ωB97M-V//ωB97X-D3(BJ) run on gas-phase dissociation Ru(acac)2(cod)⁺ → Ru(acac)(cod) + acac⁺ (rearranged), acac: acetylacetonato, cod: 1,5-cyclooctadiene (remark: not checked against measurements) finished: D(0 K) = 4.85 eV
DFT-r2SCAN run on additional F atom in a-Al60Ti40, in one cell, at the most stable site, with nearby atoms Ti 2.00, Ti 2.03, Ti 2.06, Ti 2.08 Å away (remark: a learned potential made the glass) finished: lowest of the three F vibrational frequencies with host atoms fixed = 297 1/cm, partial-Hessian vibrational frequency (only the F atom displaced, middle of three modes) = 344 1/cm, vibrational frequency ν_max of F (highest of 3 modes, fixed host) = 496 1/cm